Simulation summary

| Formula | Symmetry | Functional | Mixing enthalpy with respect to R3 RbYIn2I6 and R3 RbYTl2I6 [meV atom⁻¹] |
|---|---|---|---|
| RbYTlInI6 | R3 | HSE | -0.165 |